At the r²SCAN+rVV10 level, a proton bound to O at the 180° domain wall on (100) in polar orthorhombic (Pca21) Hf0.5Zr0.5O2 (with the tetragonal pattern kept and the polar layers in register, cations ordered in planes that alternate along c, charge +1, defect at (0.25, 0.75, 0.25) of the non-polar parent's cell, 3-fold O site, one defect per 51 Å² of wall) shows a distance from H to its nearest bonded neighbour at the lowest-energy domain-wall site of 0.97 Å, a net atomic charge of H from Bader analysis, most stable site at the DW of 0.57 e, a shortest bond length of H in the energetically favoured domain of 0.97 Å and a QTAIM (Bader) net charge of H in its favored domain of 0.57 e.